DFT results

| Compound | Case | Functional | Remark | Result |
|---|---|---|---|---|
| hydroxylated α-Al2O3(0001) (15.3 bridging OH/nm²) | band of the Al-O stretch of OH bonded to two Al (3 modes per cell) at the reacting site after the step O-H* + HfBr4 → O-HfBr3* + HBr, 1.4 nm² per periodic cell | r²SCAN+rVV10 | such values missed their lab check in r2SCAN+rVV10; the product may have lower forms; less sure, as it couples to atoms that were held | harmonic freq. (intensity-weighted avg.) 702 1/cm |
| 4H-SiC(0001), with one H on each top Si atom | reaction Si-H* + AlMe3 → Si-AlMe2* + CH4 (ligand exchange on a hydrogen-ended surface), 0.98 nm² cell | r²SCAN+rVV10 | on the hexagonally stacked one of this polytype's two terraces; charges from the smooth valence density | Bader atomic charge on the reacting Si centre at the saddle point 1.94 e; Bader atomic charge on the reacting H centre at the saddle point -0.23 e; Bader atomic charge on the reacting Al centre at the saddle point 2.23 e; Bader atomic charge on the reacting C centre at the saddle point -0.57 e |